First-principles data

Calculations on cubic Au1 Ga1 Hf1 [F$\bar{4}$3m, cubic] with r2SCAN yield a mean nearest-neighbour (NN) spacing of 2.690 Å, an a of 6.213 Å and an average distance between Ga and its 4 nearest neighbours of 2.690 Å. With PBEsol, we obtain for orthorhombic Ti$_3$Sn an electronic density of states near the Fermi level (within about 0.4 eV) of 1.139 states/eV per atom.